Simulation summary

At the HSE06 level, Mn3CoNi2 (space group P4/mmm) shows a computed electronic band gap of 0.00 eV.

According to HISS, La3O4Br (space group P4/mmm) (on the lattice of Ac3O4Br) has a computed electronic band gap of 4.56 eV.